DFT results

optB88-vdW//rev-vdW-DF2 predicts that the reaction Mo((CH3)3CN)2(N(CH3)2)2(g) + 6 H2(g) → Mo(s) + 2 CH3NCH2(g) + N2(g) + 8 CH4(g) (remark: this method missed its lab check, putting depositions too far uphill) has an E_elec(products) − E_elec(reactants) of -2.48 eV, a ΔG_rxn (200 °C, each gas at 1 bar) of -5.36 eV, a ΔG_rxn (300 °C, each gas at 1 bar) of -6.03 eV and a ΔG_rxn (400 °C, each gas at 1 bar) of -6.67 eV.
r²SCAN+rVV10//rev-vdW-DF2 gives the reaction Ru(acac)3(g) + 1/3 Si3H8(g) → RuSi(s) + 17/6 CH3CHO(g) + 37/12 C2H4(g) + 19/6 CO(g) (acac: acetylacetonate) (remark: this method missed its lab check, putting depositions too far uphill) an E_elec(products) − E_elec(reactants) of 5.44 eV, a ΔG_rxn (200 °C, each gas at 1 bar) of -1.06 eV, a ΔG_rxn (300 °C, each gas at 1 bar) of -2.30 eV and a ΔG_rxn (400 °C, each gas at 1 bar) of -3.53 eV.